First-principles data

r2SCAN predicts that a tetragonal Al2InNi3(1 1 0) slab in P4/mmm (thickness t = 8.3 Å) has a surface energy γ of 1.45 J m-2.
LDA gives the (010) surface of MgRh3In2 in Cmmm (20.1 Å film) a DOS near EF (about ±0.2 eV) of 0.403 states/eV per atom.
PET-OMAD-S+D3(BJ) (machine-learned potential) gives monoclinic CdAgCuSiS2Te2 in C2 an atomic volume of 23.3 Å3/atom.
SOGGA11 predicts that Sn-site Pd (Pd_{Sn}) in ζ′-SnAu5 (site fraction 1/4) (remark: doubtful) has a DOS near EF (about ±0.4 eV) of 0.365 states/eV per atom.
SG4 predicts that a hexagonal Ti5Mg(11-20) slab in P-6m2 (thickness t = 8.8 Å) has a computed band gap of 0.00 eV.
PBEsol gives Ag-site Al (Al_{Ag}) in cubic Ag3Pt in Pm-3m (site fraction 1/24) a ΔE_sub of -1.92 eV.
HSE06 gives trigonal Al5InAs4Sb2 in P3m1 (remark: doubtful) a computed widest DOS gap near the Fermi level EF of 0.249 eV.
TM gives a (100)-oriented film of AuPd (~9 Å slab cut parallel to {0001} of the hexagonal parent structure, with Hg occupying the outermost Au sites) (remark: doubtful: the cells may differ in a second way, such as a distortion that only some of them made, so their differences needn't come from the stated change) a DOS near EF (about ±0.2 eV) of 0.563 states/eV per atom.
r2SCAN gives Ni5Cu2 in C2/m (remark: doubtful) an E_form of 0.04 eV per atom.
SevenNet-0 (machine-learned potential) gives orthorhombic Pt4PdYb in Cmmm an atomic volume of 18.3 Å3/atom.
PBEsol gives the (001) surface of FeCo2Al8 in Immm (10.6 Å film) (remark: not the ground state) a surface energy γ of 1.89 J m-2.
HSE06 gives a two-dimensional crystal of Mn2CdBr6 an ionization potential of 7.26 eV.
r2SCAN gives a FeB-type zirconium monogermanide(0 0 1) slab (thickness t = 5.4 Å) a surface energy γ of 1.36 J m-2.
r2SCAN+rVV10 predicts that the neutral O vacancy (V_{O}) (1-fold site) in beta-ferrous sulphate (calculated in a cell of 48 atoms) has a net spin magnetisation per cell of 32 Bohr magnetons and a maximum atom-resolved spin moment of 3.531 Bohr magnetons.
r2SCAN+D3(BJ)-ATM gives a tetragonal Ru2SrSiP(1 0 0) slab in I4mm (thickness t = 6.2 Å) a surface energy γ of 2.03 J m-2.
SG4 gives a rhombohedral Al4InN2P3(11-20) slab in R3m (thickness t = 5.5 Å) (remark: doubtful: it includes the strain energy of another functional's geometry) a surface energy γ of 0.90 J m-2.
PBEsol gives a cubic PdMoTiZr(1 1 0) slab in F-43m (thickness t = 9.1 Å) a surface energy γ of 2.19 J m-2.
BEEF-vdW gives a neutral Ga-on-Co antisite (Ga_{Co}) in tetragonal GaCo2Y2 in P4/mbm (30-site supercell, all Δμ = 0 relative to the elemental phases) (remark: doubtful: it includes the strain energy of another functional's geometry) a formation energy E_f of -0.59 eV.
PBEsol predicts that a tetragonal Nb2Si(1 0 1) slab in I4/mcm (thickness t = 9.8 Å) has a DOS near EF (about ±0.2 eV) of 0.866 states/eV per atom.
PBEsol gives a neutral Zn-on-Cu antisite (Zn_{Cu}) (site 2 of 3) in orthorhombic Zn6Cu5 in Immm (calculated in a cell of 33 atoms) an average outward movement of the atoms coordinating the defect site of 0.034 Å and a max. displacement of host atoms of 0.076 Å.
rev-vdW-DF2 gives the neutral S self-interstitial (S_{i}) in trigonal HfSSe in P3m1 (calculated in a cell of 45 atoms) a computed widest DOS gap near the Fermi level EF of 0.222 eV and a computed HOMO-LUMO gap of 0.222 eV.
SevenNet-0 (machine-learned potential) predicts that the (100) surface of Fe3Al2B2 in Cmmm (4.3 Å film) has a surface energy γ of 2.65 J m-2.
PBEsol predicts that a neutral Cr-on-Zn antisite (Cr_{Zn}) (3-fold site) in triclinic ZnCrSF5 in P1 (32-site supercell, all Δμ = 0 relative to the elemental phases) has a formation energy E_f of -0.16 eV.
r2SCAN predicts that Ag substituting for In in thortveitite-type In2Ge2O7 in C2/m (1 in 6) has a unit-cell parameter a of 6.538 Å, a cell length b of 8.928 Å, a c-axis lattice parameter of 4.957 Å, a mean distance between the dopant and its 6 nearest neighbours of 2.179 Å and a relative change in mean atomic volume of -0.348 %.
BEEF-vdW predicts that LaY2Fe8Ni in R3m (remark: doubtful: it includes the strain energy of another functional's geometry) has an E_form of -0.06 eV per atom.
r2SCAN gives tetragonal InZnScLa in P42/mmc an E_form of -0.34 eV per atom.
r2SCAN gives W substituting for In in PtIn2 in Fm-3m (1 in 16) a unit-cell parameter a of 6.385 Å, a mean distance between the dopant and its 4 nearest neighbours of 2.572 Å and a relative change in mean atomic volume of -0.870 %.
r2SCAN gives a neutral Ga-on-In antisite (Ga_{In}) (site 1 of 2) in monoclinic GaIn2As3 in P21 (24-site supercell, all Δμ = 0 relative to the elemental phases) a formation energy E_f of 0.02 eV.
r2SCAN gives the (11-20) surface of CoNi2InSb in P-6m2 (4.1 Å film) a computed band gap of 0.00 eV.
HSE06 gives a neutral Ni vacancy (next to 2 Ni, 2 Pd and 6 Si) in PdNi7Ge2Si6 in Pm (32-atom cell, from the pure elements) (remark: doubtful: it includes the strain energy of another functional's geometry) a formation energy E_f of 2.41 eV.
PET-OMat-S (machine-learned potential) gives rhombohedral Cu3Ag3Co2 in R-3m a polycrystalline shear modulus in the Voigt-Reuss-Hill approximation of 38.98 GPa, a VRH-averaged elastic modulus E of 105.9 GPa, a stiffness matrix element C11 of 200.1 GPa, a stiffness matrix element C12 of 106.5 GPa, a stiffness matrix element C13 of 80.14 GPa and a stiffness matrix element C33 of 193.2 GPa.
r2SCAN gives a rhombohedral Al2Co3Mo3(10-10) slab in R32 (thickness t = 8.0 Å) a surface energy γ of 2.39 J m-2.